Computed values

single W adatom on the Si-terminated C11b WSi2(101) surface, ideal cut, lowest-energy termination
functional: r²SCAN + transition-state theory with r²SCAN vibrations
remark: this method missed its lab check on pure metals' adatoms; a lower path may exist; uses lower magnetic states in which it wasn't relaxed; this ideal face wouldn't be stable in equilibrium; may not be converged with the cell's size
log10(δD_s / cm³ s⁻¹) at 100 °C across [010], stoichiometric crystal: -66.1
log10(δD_s / cm³ s⁻¹) at 300 °C across [010], stoichiometric crystal: -45.9
log10(δD_s / cm³ s⁻¹) at 400 °C across [010], stoichiometric crystal: -40.3